Calculated properties

| formula | system | theory | remark | result |
|---|---|---|---|---|
| the aqueous cleavage of the Al-N bond of Al(OH)2(H2O)-NH2 (a cluster model of AlN) by HF | 3 further explicit waters, etchant at 1 mol/L, a path on which the metal first binds the new group | r2SCAN-D4/SMD//B3LYP-D4 | this method missed its lab check; the change with temperature is unreliable; the metal has fewer neighbors than in many solids, so may react far more easily than its film; the metal may hold too few waters; ωB97M-V's barriers on metals are below measured ones | lg(k/s⁻¹) per bond from Eyring theory at 80 °C and c(etchant) = 1 mol/L 8.1 |
| reaction Si(OH)F₂-OH + HF + H₃O⁺ (Si–O cleavage, aq) | with 3 extra water molecules treated explicitly, 1 mol L⁻¹ preassembled etchant, via an associative pathway | LC-ωPBE-D3(BJ)/SMD//B3LYP-D4 | this method missed its lab check | log10 of the pseudo-first-order Eyring rate constant per bond in s⁻¹ at 25 °C and 1 mol/L preassociated etchant 4.0 |
| B(OH)₂-OSi(OH)₃ + OH⁻ reaction in water (B–O cleavage, borosilicate glass cluster model) | plus 2 explicit H2O, etchant conc. 1 M, proceeding associatively | LC-ωPBE-D3(BJ)/SMD//B3LYP-D4 | this method missed its lab check; the change with temperature is unreliable | lg(k/s⁻¹) per bond from Eyring theory at 80 °C and c(etchant) = 1 mol/L 4.5 |
| reaction of H₃O⁺(aq) with the Ta₂O₅ model cluster TaO(OH)₂-OTaO(OH)₂ that hydrolyzes the Ta–O bond | extra explicit H2O: 6, etchant: 1 mol/L, reaction type: hydrolysis | PBE0-D3(BJ)/SMD//B3LYP-D4 | this method missed its lab check; the change with temperature is unreliable; the metal has fewer neighbors than in many solids, so may react far more easily than its film; the metal may hold too few waters; ωB97M-V's barriers on metals are below measured ones; forms with a further bridge, which can be much lower, were left out | lg(k/s⁻¹) per bond from Eyring theory at 80 °C and c(etchant) = 1 mol/L 4.0; lg(k/s⁻¹) per bond from Eyring theory at 160 °C and c(etchant) = 1 mol/L 5.6 |
| aqueous Al-O scission with H₂O₂ as the etching species (no O-O cleavage, Al(OH)₂(H₂O)-OAl(OH)₂(H₂O) cluster for Al₂O₃) | explicit solvation by 3 further H2O, 1 mol dm⁻³ etchant, mechanism in which the metal first coordinates the new ligand | PBE0-D3(BJ)/SMD//B3LYP-D4 | this method missed its lab check; the change with temperature is unreliable; the metal has fewer neighbors than in many solids, so may react far more easily than its film; the metal may hold too few waters; ωB97M-V's barriers on metals are below measured ones; forms with a further bridge, which can be much lower, were left out | lg(k/s⁻¹) per bond from Eyring theory at 80 °C and c(etchant) = 1 mol/L 5.1 |
| wet-etch step in which aqueous OH⁻ and N(CH₃)₄⁺ together break the Ge-Si bond of the SiGe model GeH₂(OH)-SiH₃ | with 3 extra water molecules treated explicitly, 1 mol L⁻¹ preassembled etchant, via an associative pathway | LC-ωPBE-D3(BJ)/SMD//B3LYP-D4 | this method missed its lab check; the change with temperature is unreliable; ωB97M-V's barriers for Ge and SiGe are far above those from measured etch rates | log10 of the pseudo-first-order Eyring rate constant per bond in s⁻¹ at 80 °C and 1 mol/L preassociated etchant -3.2 |
| SiGe oxide etching by acid hydrolysis with H₃O⁺(aq) (cluster Ge(OH)₃-OSiH₃, Ge-O bond broken) | plus 4 explicit H2O, etchant conc. 1 M, proceeding associatively | LC-ωPBE-D3(BJ)/SMD//B3LYP-D4 | this method missed its lab check; the change with temperature is unreliable; probably too high, as the hydronium must stay beside the bond | lg(k/s⁻¹) per bond from Eyring theory at 80 °C and c(etchant) = 1 mol/L 2.5; lg(k/s⁻¹) per bond from Eyring theory at 160 °C and c(etchant) = 1 mol/L 2.3 |
| aqueous-phase Si–Cl bond breaking induced by the HF₂⁻ ion in Si(SiH₃)₃–Cl (model cluster for halogen-etched silicon) | no explicit water beyond the model, etchant concentration 1 mol·L⁻¹, associative mechanism | DLPNO-CCSD(T)/CBS//B3LYP-D4 plus ωB97M-V/SMD solvation | this method missed its lab check; the change with temperature is unreliable; rough, as its top isn't a saddle; with so few waters the barrier may be far off | lg(k/s⁻¹) per bond from Eyring theory at 80 °C and c(etchant) = 1 mol/L 7.7 |
| splitting of the silicon model compound Si(SiH₃)F₂-SiH₃ at the Si-Si bond by the HF₂⁻ anion in water | no explicit water beyond the model, etchant concentration 1 mol·L⁻¹, associative mechanism | r2SCAN-D4/SMD//B3LYP-D4 | this method missed its lab check; the change with temperature is unreliable; with so few waters the barrier may be far off | lg(k/s⁻¹) per bond from Eyring theory at 80 °C and c(etchant) = 1 mol/L 4.8 |
| H₃PO₄ attack on a Ge(OH)₃-OSiH₃ cluster representing oxidized SiGe with Ge–O bond rupture in aqueous medium | 1 further explicit water, etchant at 1 mol/L, associative path | r2SCAN-D4/SMD//B3LYP-D4 | this method missed its lab check; the change with temperature is unreliable | lg(k/s⁻¹) per bond from Eyring theory at 80 °C and c(etchant) = 1 mol/L 6.1; lg(k/s⁻¹) per bond from Eyring theory at 160 °C and c(etchant) = 1 mol/L 5.5 |
| breaking of the silicon-oxygen (Si-O) bond of Si(C₆H₅)(OH)₂-OSiH₃, a cluster model of a low-k film or a silane monolayer, by HF in water | plus 3 explicit H2O, etchant conc. 1 M, proceeding associatively | ωB97M-V/C-PCM//B3LYP-D4 | this method missed its lab check; the change with temperature is unreliable | lg(k/s⁻¹) per bond from Eyring theory at 80 °C and c(etchant) = 1 mol/L 2.0 |
| Si-O scission by H₃PO₄(aq) in Si(OH)₃-OAl(OH)₂(H₂O) (Al silicate cluster) | plus 3 explicit H2O, etchant conc. 1 M, proceeding associatively | LC-ωPBE-D3(BJ)/SMD//B3LYP-D4 | this method missed its lab check; the change with temperature is unreliable; the metal has fewer neighbors than in many solids, so may react far more easily than its film; the metal may hold too few waters; forms with a further bridge, which can be much lower, were left out | lg(k/s⁻¹) per bond from Eyring theory at 80 °C and c(etchant) = 1 mol/L 3.2 |
| Ge cluster model GeH₂(GeH₃)-GeH₃ undergoing Ge-Ge oxidation by HO₂⁻ in water | one-step oxidation, 1 extra explicit water, 1 M etchant | PBE0-D3(BJ)/SMD//B3LYP-D4 | this method missed its lab check; the change with temperature is unreliable; with so few waters the barrier may be far off; ωB97M-V's barriers for Ge and SiGe are far above those from measured etch rates | lg(k/s⁻¹) per bond from Eyring theory at 80 °C and c(etchant) = 1 mol/L -3.0 |
| the aqueous cleavage of the Si-Ge bond of Si(OH)3-GeH3 (a cluster model of SiGe) by HF2⁻ with NH4⁺ | 3 further explicit waters, etchant at 1 mol/L, its parts already together, associative path | r2SCAN-D4/SMD//B3LYP-D4 | this method missed its lab check; the change with temperature is unreliable; ωB97M-V's barriers for Ge and SiGe are far above those from measured etch rates | log10 of the pseudo-first-order Eyring rate constant per bond in s⁻¹ at 80 °C and 1 mol/L preassociated etchant 5.3 |
| Si-O bond cleavage of the [Si(OH)₃-OAl(OH)₃]⁻ cluster (model of Al silicate) by OH⁻ (aq) | plus 3 explicit H2O, etchant conc. 1 M, proceeding associatively | ωB97M-V/SMD//B3LYP-D4 | this method missed its lab check; the change with temperature is unreliable; continuum solvation is poor at so high a charge; the metal has fewer neighbors than in many solids, so may react far more easily than its film; the metal may hold too few waters; forms with a further bridge, which can be much lower, were left out | lg(k/s⁻¹) per bond from Eyring theory at 80 °C and c(etchant) = 1 mol/L 0.6 |
| aqueous-phase oxidation of the silicon–germanium bond in SiH(OH)₂-GeH₃ (a model cluster for SiGe) using H₂O₂ as the oxidant along with NH₃ | 3 additional explicit water molecules, 1 M preassociated etchant, stepwise oxidation | LC-ωPBE-D3(BJ)/SMD//B3LYP-D4 | this method missed its lab check; the change with temperature is unreliable; ωB97M-V's barriers for Ge and SiGe are far above those from measured etch rates | log10 of the pseudo-first-order Eyring rate constant per bond in s⁻¹ at 80 °C and 1 mol/L preassociated etchant 0.1 |
| the aqueous cleavage of the In-O bond of In(OH)2(H2O)-OIn(OH)2(H2O) (a cluster model of In2O3) by acetic acid | 3 further explicit waters, etchant at 1 mol/L, a path on which the metal first binds the new group | PBE0-D3(BJ)/SMD//B3LYP-D4 | this method missed its lab check; the change with temperature is unreliable; the metal has fewer neighbors than in many solids, so may react far more easily than its film; the metal may hold too few waters; ωB97M-V's barriers on metals are below measured ones; forms with a further bridge, which can be much lower, were left out | lg(k/s⁻¹) per bond from Eyring theory at 80 °C and c(etchant) = 1 mol/L 7.4 |
| Al–O bond cleavage in AlCl₂(H₂O)-OAl(OH)₂(H₂O) (a cluster model of Al₂O₃) by HCl in aqueous solution | 3 extra explicit H2O, [preassociated etchant] = 1 M, via initial coordination of the entering group to the metal | LC-ωPBE-D3(BJ)/SMD//B3LYP-D4 | this method missed its lab check; the change with temperature is unreliable; the metal has fewer neighbors than in many solids, so may react far more easily than its film; the metal may hold too few waters; ωB97M-V's barriers on metals are below measured ones; forms with a further bridge, which can be much lower, were left out | log10 of the pseudo-first-order Eyring rate constant per bond in s⁻¹ at 80 °C and 1 mol/L preassociated etchant 3.6 |
| hydrolysis of Si(OH)F₂–OSi(OH)₃ (a cluster mimicking SiO₂) at the Si–O bond promoted by NH₃(aq) | plus 3 explicit H2O, etchant conc. 1 M, proceeding associatively | PBE0-D3(BJ)/SMD//B3LYP-D4 | this method missed its lab check; the change with temperature is unreliable | lg(k/s⁻¹) per bond from Eyring theory at 80 °C and c(etchant) = 1 mol/L 5.1 |
| Ge-H scission by F⁻(aq) (SiGe model cluster: GeH₂(SiH₃)-H) | adduct-free direct pathway, 1 M etchant, 3 added explicit waters | ωB97M-V/C-PCM//B3LYP-D4 | this method missed its lab check; the change with temperature is unreliable; ωB97M-V's barriers for Ge and SiGe are far above those from measured etch rates | lg(k/s⁻¹) per bond from Eyring theory at 80 °C and c(etchant) = 1 mol/L -13.1 |
| In–N bond cleavage in In(NH₂)₂(NH₃)-NHIn(NH₂)₂(NH₃) (a cluster model of InN) by HCl in aqueous solution | 3 extra explicit H2O, [preassociated etchant] = 1 M, via initial coordination of the entering group to the metal | r2SCAN-D4/SMD//B3LYP-D4 | this method missed its lab check; the change with temperature is unreliable; the metal has fewer neighbors than in many solids, so may react far more easily than its film; the metal may hold too few waters; ωB97M-V's barriers on metals are below measured ones; forms with a further bridge, which can be much lower, were left out | log10 of the pseudo-first-order Eyring rate constant per bond in s⁻¹ at 80 °C and 1 mol/L preassociated etchant 4.0 |
| the aqueous cleavage of the Si-N bond of Si(OSiH3)(NH2)2-NHSiH3 (a cluster model of silicon oxynitride) by two HF | 3 further explicit waters, etchant at 1 mol/L, its parts already together, associative path | PBE0-D3(BJ)/SMD//B3LYP-D4 | this method missed its lab check; the change with temperature is unreliable; probably overstates the barrier, as another protonated group would leave first; another path, with a much lower barrier, may be taken instead; ωB97M-V's Si-N barriers are far below those from measured etch rates | log10 of the pseudo-first-order Eyring rate constant per bond in s⁻¹ at 80 °C and 1 mol/L preassociated etchant 9.1 |
| the aqueous cleavage of the Si-N bond of Si(OH)2F-NHSiH3 (a cluster model of silicon nitride) by HO2⁻ (keeping its O-O bond) | 3 further explicit waters, etchant at 1 mol/L, associative path | DLPNO-CCSD(T)/CBS//B3LYP-D4 plus ωB97M-V/SMD solvation | this method missed its lab check; the change with temperature is unreliable; ωB97M-V's Si-N barriers are far below those from measured etch rates | lg(k/s⁻¹) per bond from Eyring theory at 80 °C and c(etchant) = 1 mol/L 6.6 |
| the aqueous cleavage of the Ti-O bond of Ti(OH)3-OTi(OH)3 (a cluster model of TiO2) by HF2⁻ with NH4⁺ | 3 further explicit waters, etchant at 1 mol/L, its parts already together, a path on which the metal first binds the new group | r2SCAN-D4/SMD//B3LYP-D4 | this method missed its lab check; B3LYP-D4 and ωB97M-V disagree, so the saddle may be misplaced; the metal has fewer neighbors than in many solids, so may react far more easily than its film; the metal may hold too few waters; ωB97M-V's barriers on metals are below measured ones; forms with a further bridge, which can be much lower, were left out | log10 of the pseudo-first-order Eyring rate constant per bond in s⁻¹ at 25 °C and 1 mol/L preassociated etchant 3.8 |